First-principles data

Bi2TaNbO8 in P2 by hybrid DFT (HSE06) (remark: doubtful: it includes the strain energy of another functional's geometry) -> ΔE_mix vs. P2/c BiNbO4 and P2/c BiTaO4 0.466 meV atom⁻¹